Simulation summary

Compound, Space group, System, Functional, Remark, Result
Au8Ge, I4/mmm, "(110) surface, 12.3 Å film", hybrid DFT (HSE06), -, electronic DOS in a window of about ±0.2 eV centered on the Fermi energy 0.223 states/eV per atom
monoclinic CdZnGeO4, "Cm, monoclinic", -, hybrid DFT (HSE06), -, calculated width of the largest electronic gap close to EF 2.193 eV; calculated E_LUMO − E_HOMO 2.193 eV
cubic TiCr2, "Fd-3m, cubic", "Ag substituting for Ti, x_Ag = 25%", SCAN, -, electronic DOS in a window of about ±0.4 eV centered on the Fermi energy 0.953 states/eV per atom
tetragonal Ti8Si, "I4/mmm, tetragonal", -, TM, doubtful: it includes the strain energy of another functional's geometry, ΔHf -0.2 eV/atom
cubic MoCr, "Fd-3m, cubic", "(3 1 1) surface plane, slab thickness = 7.2 Å", DFT (r2SCAN), -, average nearest-neighbor distance 2.433 Å; extent of the slab's atomic coordinates along the surface normal 6.272 Å; shortest interatomic distance 2.348 Å
rhombohedral AgTlO2, "R-3m, rhombohedral", "(11-20) surface plane, slab thickness = 12.0 Å", DFT (LDA), -, electronic DOS in a window of about ±0.2 eV centered on the Fermi energy 0.211 states/eV per atom
orthorhombic W3ReS4Se4, "Pmm2, orthorhombic", "neutral Se on the W site (site 1 of 3), 24 atoms per supercell, pure elements as reference", rVV10, -, E_f 4.5 eV
monoclinic In5As2Sb3, "Cm, monoclinic", -, PET-MAD-S 1.6+D3(BJ) (machine-learned potential), -, "Hill-averaged shear modulus GH 21.81 GPa; VRH Young's modulus 57.00 GPa; ν_VRH 0.307; theoretical Vickers hardness (Hv, empirical model) 3.294 GPa; polycrystalline longitudinal sound velocity 3.700 km/s; shear sound speed (polycrystalline) 1.954 km/s"